## monoclinic C18H8S6 in P21/c, monoclinic
HSE06 results
calculated bandgap energy: 2.21 eV

## monoclinic MnSnSe4 in P2/m, monoclinic
HSE06 results
calculated bandgap energy: 0.00 eV